First-principles data

We ran PBEsol on Ti$_2$Cu$_3$Ni [Cmmm] (lattice parameters set to Ti$_2$Cu$_3$Al values) and found that its net magnetic moment is 0.2 μB per atom.
We ran r2SCAN on PbMn$_4$Se$_2$Te$_3$ [I$\bar{4}$m2] and found that its calculated band gap is 0.5 eV.
When Ti2Co2Pd2GaAl [P-4m2] is calculated with PET-OMat-S (machine-learned potential), the volume is 14 Å³ per atom.
We ran r2SCAN on YNi$_2$C$_2$ [Fddd] and found that its volume is 11 Å³ per atom.
When MgBeZn2Se4 [C2] is calculated with r2SCAN, the energy relative to the I-42m order is 7.911 meV/atom.
When In$_2$Al$_6$Sb$_5$As$_3$ [P3m1] (-1.5% (0001) biaxial strain) is calculated with r2SCAN+rVV10, the volume is 27 Å³ per atom.
When NiAs-type NbS is calculated with vdW-DF2, the elastic Debye temperature is 462.6 K.
When WIrCo$_2$ [Cmcm] (-0.8% (010) biaxial strain) is calculated with PBEsol, the volume is 12 Å³ per atom.
We ran r2SCAN on Cr$_3$Rh$_4$ [I4/mmm] (+1.5% (001) biaxial strain) and found that its density of states within about 0.2 eV of the Fermi level is 1.003 states/eV per atom and its mean in-plane stress, positive in tension is 5.902 GPa.
When MnZnS$_2$ [P3m1] (FM) is calculated with SCAN, the formation energy is -1.0 eV per atom.
We ran r2SCAN on Ti$_5$Mg$_3$ [Cmmm] and found that its formation energy is 0.2 eV per atom.
We ran vdW-DF-cx on Tl2BaCd2Se4 [C2/m] and found that its mean electron effective mass is 0.24 electron masses.